Simulation summary

At the PBE0-D3(BJ) level, gaseous Mg(OH)2 shows a d_Mg-O (central atom-ligand bond) of 1.774 Å, an IAO atomic charge at the Mg center of 1.75 e and a q$_{Bader}$(Mg), central atom of 1.77 e.